Simulation summary

[DFT (PBEsol)] CsRb2GaF6 [#2]: mean distance from Cs to its 6 nearest neighbours = 2.857 Å
[hybrid DFT (HSE06)] CsRb3Au2HCl [Pm]: mean distance from Cs to its 6 nearest neighbours = 3.495 Å, mean distance from Rb to its 6 nearest neighbours = 3.413 Å
[DFT (r2SCAN)] CsRbTlInTe2 [#6]: mean distance from Cs to its 6 nearest neighbours = 3.848 Å, mean distance from Rb to its 6 nearest neighbours = 3.705 Å
[DFT (r2SCAN)] Fr2Cs2CuBr3 [#65]: mean distance from Cs to its 6 nearest neighbours = 3.699 Å